Calculated properties

* 3R-MoS2, substitutional palladium impurity at the molybdenum site (PdMo), growth conditions chosen to minimise the dopant's formation energy, chemical potentials of -0.85 eV (Pd) and -2.79 eV (Mo) referenced to the elements: r²SCAN+rVV10 with HSE06 band edges (remark: an unsure finite-size correction; not checked against measurements) E_form at the VBM (q = -3) 6.87 eV, E_form at the VBM (q = -4) 8.83 eV
* perovskite BaTiO3 with 4 Pb for Ba in 8 formula units, one quasi-random cell, stress-free, space group P42mc, pseudocubic axes a ≤ b ≤ c, single domain at 0 K and fixed strain: r²SCAN+rVV10 with PBEsol's Born charges and ε∞ (remark: this method missed its lab check; the cell is polar, so this may be a frozen ferroelectric's response) large-signal εr (E ∥ b, ±1 MV/cm) 145, P(1 MV/cm) − P(0) along b 12.75 μC/cm2, energy storage density at 1 MV/cm along b 5.93 J/cm³
* amorphous In-Ga-O with In:Ga = 2:1, Ga atom (bonded to 5 O at 1.91 to 2.01 Å), melt-quench model no. 7, without defects: LAK on r²SCAN geometries (remark: such values missed their lab check; a learned potential made the glass) ⁷¹Ga quadrupolar coupling constant C_Q 24.3 MHz
* F transfer to the surface (TaF5* → TaF4* + F*) on the Si-terminated TaSi2(10-12) slab with a preadsorbed I layer of 6.5 atoms nm⁻², A = 1.53 nm²: optB88-vdW//rev-vdW-DF2 (remark: the same calculation in rev-vdW-DF2 missed its lab check on clean surfaces' barriers; the surface itself rearranges; an adsorbed state may be short-lived; the search may have missed a lower arrangement of the layer) energy barrier for the surface reaction from the adsorbed initial state 1.46 eV
* BBr3 + CH3CH(CH3)OH → BBr2OCH(CH3)2 + HBr (gas-phase protonolysis): ωB97X-D3(BJ) activation entropy ΔS‡ at 298 K and 1 bar for the singlet pathway from isolated reactants -173.4 J/(mol K), zero-point energy correction to the activation enthalpy from separated reactants (singlet pathway) -7.3 kJ/mol
* rutile SnO2 (P42/mnm), N on O's site next to Zn on Sn's site, charge -2, spin 1/2, about C2v symmetry, nucleus: Zn with 1 N at 2.06 Å and 5 O at 2.06 to 2.14 Å, part of the defect, 2.06 Å from the atom with the most spin: PBEsol on HSE06 geometries spin density integrated over the atom's Voronoi cell 0.005 electrons
* monoclinic HfO2, magnesium–tantalum complex (MgHf–TaHf), charge -1, atom: O with 1 Ta at 1.99 Å, 1 Hf at 2.03 Å and 1 Mg at 2.04 Å, 2.0 Å from the defect: PBEsol ΔSCF on r²SCAN geometries (remark: such values missed their lab check) O 1s XPS chemical shift vs. the equivalent site in the defect-free crystal -0.29 eV, O 1s core-level binding energy shift relative to the average over O sites in the perfect crystal -0.53 eV
* reaction Mo(N(CH3)2)4* + O* → Mo(CH3NCH2)(N(CH3)2)3* + OH* on Mo(321) precovered with 10.8 O per nm², A = 1.67 nm²: RPBE//rev-vdW-DF2 (remark: the layer rearranges into a higher form than its reference, and a lower one may exist; the clean surface's cell may differ in width) ΔETS relative to the clean surface (gas-phase reference for both) 2.48 eV